First-principles data

Ba2SrSi6O12N2 [P-3] by DFT (r2SCAN) => rms displacement along one axis at 0 K (Ba) 0.039 Å, rms displacement along one axis at 0 K (Sr) 0.043 Å, rms displacement along one axis at 0 K (Si) 0.041 Å, rms displacement along one axis at 0 K (O) 0.058 Å, rms displacement along one axis at 0 K (N) 0.052 Å
stibioclaudetite (SbAsO₃) by r2SCAN+rVV10 => rms displacement along one axis at 0 K (Sb) 0.039 Å, rms displacement along one axis at 0 K (As) 0.041 Å, rms displacement along one axis at 0 K (O) 0.064 Å
AgMnSnS₄ [Imma, No. 74] by DFT (r2SCAN) => rms displacement along one axis at 0 K (Ag) 0.048 Å, rms displacement along one axis at 0 K (Mn) 0.048 Å, rms displacement along one axis at 0 K (Sn) 0.039 Å, rms displacement along one axis at 0 K (S) 0.051 Å
chalcopyrite ZnGeSb₂ by r2SCAN+rVV10 => rms displacement along one axis at 0 K (Zn) 0.049 Å, rms displacement along one axis at 0 K (Ge) 0.043 Å, rms displacement along one axis at 0 K (Sb) 0.039 Å
orthorhombic CuFe₂S₃ by DFT (r2SCAN) => rms displacement along one axis at 0 K (Cu) 0.052 Å, rms displacement along one axis at 0 K (Fe) 0.047 Å, rms displacement along one axis at 0 K (S) 0.052 Å
TlTmSe2 [R-3m] by r2SCAN+rVV10 => rms displacement along one axis at 0 K (Tl) 0.045 Å, rms displacement along one axis at 0 K (Tm) 0.035 Å, rms displacement along one axis at 0 K (Se) 0.043 Å
cesium hexafluorotitanate(IV) [P3̄m1, No. 164] by DFT (r2SCAN) => rms displacement along one axis at 0 K (Cs) 0.048 Å, rms displacement along one axis at 0 K (Ti) 0.046 Å, rms displacement along one axis at 0 K (F) 0.074 Å
La2ZnPdO6 [P21/c] by DFT (r2SCAN) => rms displacement along one axis at 0 K (La) 0.034 Å, rms displacement along one axis at 0 K (Zn) 0.040 Å, rms displacement along one axis at 0 K (Pd) 0.029 Å, rms displacement along one axis at 0 K (O) 0.058 Å
matlockite-type strontium bromide fluoride by DFT (r2SCAN) => rms displacement along one axis at 0 K (Sr) 0.043 Å, rms displacement along one axis at 0 K (Br) 0.048 Å, rms displacement along one axis at 0 K (F) 0.063 Å
europium(II) tetraborate [Pmn2₁, No. 31] by DFT (r2SCAN) => rms displacement along one axis at 0 K (Eu) 0.035 Å, rms displacement along one axis at 0 K (B) 0.048 Å, rms displacement along one axis at 0 K (O) 0.048 Å
CoAuO₂ [R3̄m, No. 166] by r2SCAN+U => rms displacement along one axis at 0 K (Co) 0.032 Å, rms displacement along one axis at 0 K (Au) 0.029 Å, rms displacement along one axis at 0 K (O) 0.047 Å
Mg₄AgZn [I422, No. 97] by DFT (r2SCAN) => rms displacement along one axis at 0 K (Mg) 0.066 Å, rms displacement along one axis at 0 K (Ag) 0.043 Å, rms displacement along one axis at 0 K (Zn) 0.049 Å
Zn₄O₃S [I4̄2m, No. 121] by DFT (r2SCAN) => rms displacement along one axis at 0 K (Zn) 0.044 Å, rms displacement along one axis at 0 K (O) 0.055 Å, rms displacement along one axis at 0 K (S) 0.048 Å
Li₂PaWO₆ [P1̄, No. 2] by DFT (r2SCAN) => rms displacement along one axis at 0 K (Li) 0.087 Å, rms displacement along one axis at 0 K (Pa) 0.027 Å, rms displacement along one axis at 0 K (W) 0.027 Å, rms displacement along one axis at 0 K (O) 0.060 Å
TiMnRhSi [F4̄3m, No. 216] by DFT (r2SCAN) => rms displacement along one axis at 0 K (Ti) 0.037 Å, rms displacement along one axis at 0 K (Mn) 0.036 Å, rms displacement along one axis at 0 K (Rh) 0.031 Å, rms displacement along one axis at 0 K (Si) 0.046 Å
CuIn2AsTe2 [I-4m2] by r2SCAN+rVV10 => rms displacement along one axis at 0 K (Cu) 0.053 Å, rms displacement along one axis at 0 K (In) 0.043 Å, rms displacement along one axis at 0 K (As) 0.044 Å, rms displacement along one axis at 0 K (Te) 0.039 Å